First-principles data

a free-standing (112) slab of tetragonal (P42/nmc) HfO2 with 8 cation layers (planes indexed using lattice constants 3.6, 3.6, 5.2 Å, after adsorption of 1 NH3 on each face of the 36 Å² cell) was studied in one-shot HSE06 on r2SCAN+rVV10 orbitals and geometries (remark: not checked against measurements; it may have no barrier to the lower form; sensitive to the arrangement of H; only metastable; the k-mesh can miss a band edge), where its χ (from bulk CBM, face with higher E_vac) equals 1.83 eV and its Eea relative to the bulk conduction-band edge (face with the lower vacuum energy) equals 1.75 eV.
Within one-shot HSE06 on r2SCAN+rVV10 orbitals and geometries, a free-standing (100) slab of tetragonal (P42/nmc) Hf0.5Zr0.5O2 with 8 cation layers (1 HCl adsorbed on each side of the slab per 37 Å² cell, Hf and Zr on alternating planes, indexed to a 3.6 × 3.6 × 5.2 Å bulk cell) (remark: not checked against measurements; sensitive to the arrangement of H; the k-mesh can miss a band edge) is found to have an electron affinity (EA) based on the bulk conduction band edge, averaged over the top and bottom surfaces of 2.84 eV.
Within one-shot HSE06 on r2SCAN+rVV10 orbitals and geometries, a free-standing (100) film of 6 cation layers cut from α-PbO2-type (Pbcn) GeO2 (indexed on a 4.3 × 5.3 × 4.8 Å cell, with 1 H2O taken up on each face per 25 Å² cell) (remark: not checked against measurements; sensitive to the arrangement of H; the k-mesh can miss a band edge) is found to have an electron affinity (EA) based on the bulk conduction band edge, averaged over the top and bottom surfaces of 5.02 eV.
Within one-shot HSE06 on r2SCAN+rVV10 orbitals and geometries, an isolated slab of 6 cation layers cleaved from bulk rutile TiO2 (P42/mnm) along the (110) plane (2×1 cell, bare, 1 Ba on Ti sites and 1 O vacancy per 38 Å² cell, dopants in the outermost cation layer) (remark: not checked against measurements; one-shot gaps come out too wide in this compound; the k-mesh can miss a band edge) is found to have a surface electron affinity on the side of the slab closer to the dopants of 3.24 eV, a depth of the conduction band minimum below the vacuum level of the far face of 4.52 eV and a calculated band-gap energy (counting any surface states) of 3.82 eV.
a free-standing (01-11) film of 6 cation layers cut from hexagonal (P-3m1) La2O3 (1 exchanges of one O for 2 Cl on each face per 55 Å² cell, 2×1 supercell, hkl referred to 3.9 × 3.9 × 6.1 Å) was studied in one-shot HSE06 on r2SCAN+rVV10 orbitals and geometries (remark: not checked against measurements; the k-mesh can miss a band edge), where its electron affinity (EA) based on the bulk conduction band edge, averaged over the top and bottom surfaces equals 2.62 eV.
Within one-shot HSE06 on r2SCAN+rVV10 orbitals and geometries, an isolated slab of 6 cation layers cleaved from bulk rutile TiO2 (P42/mnm) along the (110) plane (2×1 cell, bare, 1 Be on Ti sites and 1 O vacancy per 38 Å² cell, dopants in the outermost cation layer) (remark: not checked against measurements; one-shot gaps come out too wide in this compound; the k-mesh can miss a band edge) is found to have a surface electron affinity on the side of the slab closer to the dopants of 4.49 eV, a depth of the conduction band minimum below the vacuum level of the far face of 4.39 eV and a calculated band-gap energy (counting any surface states) of 3.93 eV.
an m-ZrO2 (-111) slab in vacuum (P21/c, 6 cation layers) (1 Zr of the second cation layer replaced by Sr, with 1 O vacancy, per 44 Å² cell, no adsorbates) was studied in r2SCAN+rVV10 (remark: not checked against measurements; includes a move of the O vacancy to the surface; the k-mesh can miss a band edge), where its surface electron affinity on the side of the slab closer to the dopants equals 2.47 eV.
Within r2SCAN+rVV10, a free-standing (100) film of 6 cation layers cut from body-centred tetragonal (P42/mnm) ZnO (indexed on a 5.5 × 5.5 × 3.3 Å cell, 2×1 cell, with 2 H2O taken up on each face per 36 Å² cell) (remark: not checked against measurements; sensitive to the arrangement of H; the k-mesh can miss a band edge) is found to have an electron affinity (EA) based on the bulk conduction band edge, averaged over the top and bottom surfaces of 4.49 eV.